{"formula": "AlB2-type YB₂", "case": "+0.75% biaxial strain in the (10-10) plane", "xc": "DFT (r2SCAN)", "remark": "without LO-TO splitting", "ω_max(Γ) [1/cm]": 613}